Computed values

hexagonal SrCu2Si (No. 194)
functional: r2SCAN, from the Fermi surface
average plasma frequency: 5.00 eV